Simulation summary

formula; space group; case; functional; remark; result; experiment
In5GaSe6; Cm; -; PBE+D3(BJ); -; average interlayer spacing 8.259 Å; -
tetragonal ordered Sc0.5In0.5N; #123; (110)-oriented surface, 9.1 Å film; HSEsol; -; ionization energy 4.34 eV; -
tetragonal ZnBeO2; #122; (110)-oriented surface, 7.6 Å film; HSE06@PBE; -; calculated smallest direct gap 4.568 eV; -
monoclinic ordered Cd0.75Zn0.25S0.75Se0.25; #6; Ag_{Zn} center, 1 in 4; LDA; -; "calculated width of the largest electronic gap close to EF 0.981 eV; calculated occupied-unoccupied gap 0.000 eV"; -
monoclinic NiPtGeSi; #11; -; MACE-MPA-0 (machine-learned potential); -; "polycrystalline shear modulus in the Voigt-Reuss-Hill approximation 56.85 GPa; E_VRH 150.9 GPa; Poisson's ratio (Voigt–Reuss–Hill average) 0.328; longitudinal wave velocity of the polycrystalline aggregate 4.683 km s⁻¹; polycrystalline transverse sound velocity 2.371 km s⁻¹; θD^el 324.1 K"; -
cubic GaMg2Li; #225; -; GGA-PBE; -; density of states N(E) averaged over approximately EF ± 0.4 eV 0.187 states/eV per atom; -
CaZnBiF; P4/nmm; (100) surface, 8.4 Å film; r²SCAN; -; γ_surf 0.46 J m⁻²; -
orthorhombic PtSi; Pnma; (100) surface, 8.4 Å film; r²SCAN; -; "mean distance to the closest neighbouring atom 2.380 Å; z_max − z_min of the slab's atomic positions 7.395 Å; minimum interatomic distance 2.340 Å"; -
orthorhombic WHf3Si8; #38; -; r²SCAN; -; density of states N(E) averaged over approximately EF ± 0.4 eV 0.371 states/eV per atom; -
BeCdHgSe3; P3m1; (11-20) surface, 6.1 Å film; r²SCAN; -; γ_surf 0.23 J m⁻²; -
PdCdO3; Cc; (010) surface, 21.3 Å film; GGA-PBEsol; -; "mean distance to the closest neighbouring atom 1.961 Å; z_max − z_min of the slab's atomic positions 19.45 Å; minimum interatomic distance 1.870 Å"; -
β-Ge3N4; -; (0001)-oriented surface, 4.6 Å film; GGA-PBEsol; -; ionization energy 6.14 eV; -
B2 CsCl; -; -; PBE+D3(BJ); -; bulk modulus B0 17 GPa; bulk modulus 17.1 GPa (piston volume)
monoclinic ordered In0.625Al0.375As0.125P0.125Sb0.75; #6; -; r²SCAN; doubtful: it includes the strain energy of another functional's geometry; formation enthalpy -0.27 eV/atom; -
trigonal GaAgO2; #156; (11-20)-oriented surface, 6.4 Å film; GGA-PBE; doubtful: the cells may differ in a second way, such as a distortion that only some of them made, so their differences needn't come from the stated change; γ_surf 0.09 J m⁻²; -
hexagonal Ni2HfSb; #194; (10-10)-oriented surface, 11.0 Å film; GGA-PBE; -; electron work function 3.82 eV; -
trigonal Si3GeSn2; #156; -; PBE+D3; -; density of states N(E) averaged over approximately EF ± 0.4 eV 0.048 states/eV per atom; -
fluorite-type Al2Pt; #225; (110)-oriented surface, 12.5 Å film; GGA-PBEsol; -; "mean distance to the closest neighbouring atom 2.523 Å; z_max − z_min of the slab's atomic positions 10.31 Å; minimum interatomic distance 2.508 Å"; -
ZnTe; -; (110)-oriented surface, 17.3 Å film; r²SCAN; -; γ_surf 0.32 J m⁻²; surface energy 0.56 J/m² ((110) face, fracture energy, fracture experiments)
trigonal Sn3S4Se2; #164; As_{Se} center, 1 in 8; HSE; doubtful; net μ_spin per cell 1 Bohr magnetons; -
cubic ZrGe; #225; (001)-oriented surface, 16.2 Å film; GGA-PBE; -; electron work function 4.27 eV; -
bcc Fe; #229; (110)-oriented surface, 10.0 Å film; MS2; -; "density of states N(E) averaged over approximately EF ± 0.2 eV 1.087 states/eV per atom; spin polarisation near the Fermi level 5.97 %; largest single-site spin moment (m_max) 2.721 Bohr magnetons"; -
monoclinic ordered GeS0.5Se0.5; #11; -; rVV10; -; average volume per atom 23.7 A^3/atom; -
orthorhombic WCSe; #31; two-dimensional (2D) nanosheet, 1 layer; LDA; doubtful: it includes the strain energy of another functional's geometry; formation enthalpy 0.51 eV/atom; -